First-principles data

ordered Au<sub>3</sub>In<sub>0.75</sub>Ga<sub>0.25</sub> in P4/mmm was studied in r2SCAN, where its average interband ε₂ between 800 and 2500 nm equals 18.

Mg<sub>8</sub>Ni<sub>2</sub>In in C2/m was studied in r2SCAN, where its ε<sub>2</sub>^inter(3 eV) equals 9.9 and its ε<sub>2</sub>^inter(5 eV) equals 2.1.

HfNbAs in Pnma was studied in r2SCAN, where its ε<sub>2</sub>^inter(0.5 eV) equals 62, its ε<sub>2</sub>^inter(0.75 eV) equals 40, its ε<sub>2</sub>^inter(1 eV) equals 30, its ε<sub>2</sub>^inter(1.25 eV) equals 26, its ε<sub>2</sub>^inter(1.5 eV) equals 23 and its ε<sub>2</sub>^inter(2 eV) equals 23.

Within r2SCAN, high-pressure rhombohedral KClO<sub>3</sub> is found to have a distance between the nearest chlorine and oxygen atoms of 1.50 Å and a distance between the nearest potassium and oxygen atoms of 2.86 Å.